Simulation summary

rev-vdW-DF2 gives SiH2CH3* on Si-terminated PtSi(011) (b < a < c) at a preadsorbed F coverage of 7.6 nm⁻² (1.58 nm² cell) (remark: the surface itself rearranges; the layer rearranges into a lower form than its reference; may include a further rebuilding of the surface) a shortest adsorbate-to-substrate Si–Pt bond distance of 2.51 angstrom, a d(C–H) in the adsorbate of 1.10 angstrom, a d(C–Si) in the adsorbate of 1.87 angstrom and a d(Si–H) in the adsorbate of 1.49 angstrom.

rev-vdW-DF2 gives surface-bound Si(CH3)(OC(CH3)(CHC(CH3)(O))) on Pt(111) a shortest adsorbate-to-substrate Si–Pt bond distance of 2.32 angstrom, a shortest adsorbate-to-substrate C–Pt bond distance of 2.11 angstrom, a shortest adsorbate-to-substrate O–Pt bond distance of 2.20 angstrom, a d(C–Si) in the adsorbate of 1.87 angstrom, a d(Si–O) in the adsorbate of 1.67 angstrom and a d_max(O-C) within the adsorbate of 1.41 angstrom.